barium nickel tantalum oxide (Ba₁₀Ni₅Ta₄O₃₀) (#166) by r²SCAN+U → modulus of rigidity 34 GPa, Young's modulus 91 GPa
SnH₆C₂P₂O₆ (#159) by r²SCAN+rVV10 → calculated energy band gap 5.4 eV
LaO(O2) (Cmcm) by DFT-r2SCAN (remark: the magnetic order is undecided) → site magnetic moment (max.) 0.33 μ_B, magnetisation μ_0M 0.00 T, energetic preference for ferromagnetism over the lowest-lying alternative ordering -1 meV per magnetic atom
AgCuSb₂S₄ (#15) by r²SCAN+D4 → formation energy -0.3 eV/atom
lanthanum titanium oxide (La₂Ti₃O₉) (#140) by DFT-HSE06 → calculated energy band gap 3.9 eV
PbSnP₄N₈ (#160) by DFT-HSE06 → calculated energy band gap 3.7 eV
chalcopyrite cadmium silicon phosphide by DFT-HSE06 → calculated direct gap E_g^dir 1.98 eV, calculated fundamental gap including spin–orbit effects 1.98 eV [experiment: smallest direct gap = 2.71 eV (chalcopyrite, 90 K, thermoreflectance), band gap = 2.2 eV]
potassium yttrium cadmium telluride (KYCdTe₃) (#63), barium on the potassium site by derived from HSE06, and from the study of a defect (r²SCAN, against HSE06's band edges, with one trapped carrier's self-interaction removed) → formation energy of the donor in its ionized state for E_F at the bottom of the conduction band 1.24 eV
Ti₃GeO₈ (#91), (1 1 1) surface plane by DFT-r2SCAN → surface formation energy 1.0 J m-2
gallium titanium oxide (Ga₂Ti₃O₈) (#166) by DFT-r2SCAN → bulk modulus K 127 GPa
Ca₅Cu₂Ga₂As₄S₂ (#160), elements: Ca and Ga by r²SCAN+rVV10 → minimum Ca/Ga site-exchange energy 1.39 eV
calcium nickel silicide (Ca₆Ni₁₆Si₇) (#225) by DFT-r2SCAN → site magnetic moment (max.) 0.21 μ_B, magnetisation μ_0M 0.08 T, absolute DOS spin polarization at E_F 19 %, energetic preference for ferromagnetism over the lowest-lying alternative ordering 16 meV per magnetic atom